1. Mg2Pt9Ru (space group P4/mmm): vdW-DF2 (remark: doubtful: it includes the strain energy of another functional's geometry) formation energy -0.27 eV per atom